First-principles data

Compound; Symmetry; System; Functional; Result
GaBNAs; #187; -1% biaxial strain in the (0001) plane; evGW@r2SCAN; calculated smallest direct gap 0.584 eV
SrSnSeO₆; #149; on the lattice of SrSnTeO6; PBE0-1/3; calculated smallest direct gap 5.497 eV
double perovskite barium magnesium tungstate; -; -; r2SCAN+SOC; calculated smallest direct gap 3.363 eV
CdB₂TiO₆; #148; -; revPBE0; "calculated smallest direct gap 5.412 eV; shear modulus (Hill average) 64.58 GPa; Young's modulus (Hill average) 168.4 GPa; elastic constant C11 319.2 GPa; elastic constant C12 111.0 GPa; elastic constant C13 87.43 GPa"